Computed values

* Ge5S2Se3 (No. 166): PET-OMat-S (machine-learned potential) bulk modulus 56 GPa